B2 YMg | r2SCAN | interband ε2 (3 eV): 8.2 | interband ε2 (5 eV): 7.1
ScPtAl in Pnma, #62 | r2SCAN | interband ε2 (0.5 eV): 45 | interband ε2 (0.75 eV): 53 | interband ε2 (1 eV): 43 | interband ε2 (1.25 eV): 26 | interband ε2 (1.5 eV): 21 | interband ε2 (2 eV): 16
Hf₂MnAg in P4/mmm, #123 | r2SCAN | interband ε2 (3 eV): 20 | interband ε2 (5 eV): 9.2
Mg₁₄CuAl in P6̄m2, #187 | r2SCAN | interband ε2 (3 eV): 3.5 | interband ε2 (5 eV): 0.72
Y₅AgAl₂ in I4/mcm, #140 | r2SCAN | interband ε2 (3 eV): 5.6 | interband ε2 (5 eV): 5.6
Ba₂Ru₂Ge₂C in C2/m, #12 | r2SCAN | interband ε2 (0.5 eV): 15 | interband ε2 (0.75 eV): 19 | interband ε2 (1 eV): 18 | interband ε2 (1.25 eV): 13 | interband ε2 (1.5 eV): 13 | interband ε2 (2 eV): 11
Sc₄Cu₃Zn in Pmmm, #47 | r2SCAN | interband ε2 (3 eV): 9.2 | interband ε2 (5 eV): 9.4
MgCo₄Ga₁₁ in P2/m, #10 | r2SCAN | interband ε2 (3 eV): 23 | interband ε2 (5 eV): 11
W₅Mo₇ in C2/m, #12 | r2SCAN | interband ε2 (0.5 eV): 24 | interband ε2 (0.75 eV): 24 | interband ε2 (1 eV): 21 | interband ε2 (1.25 eV): 18 | interband ε2 (1.5 eV): 20 | interband ε2 (2 eV): 29
Rb₂ScSe₃ in Cmcm, #63 | r2SCAN+rVV10 | interband ε2 (3 eV): 1.0 | interband ε2 (5 eV): 4.4
MoFeNi₆ in P4/mmm, #123 | r2SCAN | interband ε2 (0.5 eV): 75 | interband ε2 (0.75 eV): 59 | interband ε2 (1 eV): 43 | interband ε2 (1.25 eV): 61 | interband ε2 (1.5 eV): 56 | interband ε2 (2 eV): 41
K2PdVSe4 in Fddd | r2SCAN+rVV10 | interband ε2 (3 eV): 5.9 | interband ε2 (5 eV): 4.1
Hf₄SnC₂Sb in P6̄m2, #187 | r2SCAN | interband ε2 (0.5 eV): 43 | interband ε2 (0.75 eV): 37 | interband ε2 (1 eV): 31 | interband ε2 (1.25 eV): 28 | interband ε2 (1.5 eV): 22 | interband ε2 (2 eV): 13
half-Heusler MgPdSb in F4̄3m, #216 | r2SCAN | interband ε2 (0.5 eV): 18 | interband ε2 (0.75 eV): 16 | interband ε2 (1 eV): 5.0 | interband ε2 (1.25 eV): 2.7 | interband ε2 (1.5 eV): 1.8 | interband ε2 (2 eV): 0.85
Ac4Bi2N2S in C2/m | r2SCAN+rVV10 | interband ε2 (3 eV): 9.9 | interband ε2 (5 eV): 8.5
Ca₂TaIr₃ in P6₃/mmc, #194 | r2SCAN | interband ε2 (3 eV): 15 | interband ε2 (5 eV): 8.0
TmAsS in Pnma, #62 | r2SCAN | interband ε2 (0.5 eV): 32 | interband ε2 (0.75 eV): 38 | interband ε2 (1 eV): 27 | interband ε2 (1.25 eV): 27 | interband ε2 (1.5 eV): 31 | interband ε2 (2 eV): 12
Hf₄IrBi₂ in I4/mcm, #140 | r2SCAN | interband ε2 (0.5 eV): 37 | interband ε2 (0.75 eV): 42 | interband ε2 (1 eV): 26 | interband ε2 (1.25 eV): 21 | interband ε2 (1.5 eV): 21 | interband ε2 (2 eV): 21
Y3S2 in R-3m | r2SCAN | interband ε2 (3 eV): 4.0 | interband ε2 (5 eV): 4.0
TaNb₂Au₂ in I4/mmm, #139 | r2SCAN | interband ε2 (0.5 eV): 43 | interband ε2 (0.75 eV): 40 | interband ε2 (1 eV): 32 | interband ε2 (1.25 eV): 35 | interband ε2 (1.5 eV): 27 | interband ε2 (2 eV): 25
Pr3InO in Pm-3m | r2SCAN | interband ε2 (3 eV): 7.9 | interband ε2 (5 eV): 8.3
ordered V₂Sn₀.₅Ge₀.₅C in P6̄m2, #187 | r2SCAN | interband ε2 (3 eV): 14 | interband ε2 (5 eV): 15
Nb₅Mo₄Au in P4/mmm, #123 | r2SCAN | interband ε2 (0.5 eV): 109 | interband ε2 (0.75 eV): 73 | interband ε2 (1 eV): 50 | interband ε2 (1.25 eV): 49 | interband ε2 (1.5 eV): 40 | interband ε2 (2 eV): 26
NbPd₂Te₃ in P2₁/m, #11 | r2SCAN+rVV10 | interband ε2 (0.5 eV): 25 | interband ε2 (0.75 eV): 13 | interband ε2 (1 eV): 15 | interband ε2 (1.25 eV): 15 | interband ε2 (1.5 eV): 13 | interband ε2 (2 eV): 15